Simulation summary

Within PBEsol, Zn2Cd3S3Se2 (No. 160) is found to have a Debye temperature from elastic wave velocities of 231.8 K.
Within evGW0@r²SCAN, K3NaCl4 (No. 65) is found to have a theoretical Eg (direct) of 8.455 eV.
Within DD-r²SCANH, In2Al2P3As (No. 160) (+3% equibiaxial strain in (0001)) is found to have a theoretical Eg (direct) of 1.782 eV.
CaZnGa2Al (No. 119) (+3% equibiaxial strain in (001), other strain components zero) was studied in HISS (remark: without LO-TO splitting), where its maximum zone-center phonon frequency (no LO-TO splitting) equals 262 cm^-1.
Within PBEsol, Y2SnC (No. 166) is found to have a Debye temperature from elastic wave velocities of 348.9 K.
B3AlP3As (No. 38) (at a pressure of 3 GPa) was studied in rSCAN (remark: doubtful: the gap is so narrow that the bands may be crossed or inverted), where its theoretical Eg (direct) equals 0.337 eV.
Within SCAN, Mo3Al5 (No. 42) is found to have a N(E) within ~0.2 eV of EF of 0.593 states/eV per atom.
YAgS2 (No. 113) was studied in HSE06, where its theoretical band gap equals 2.23 eV.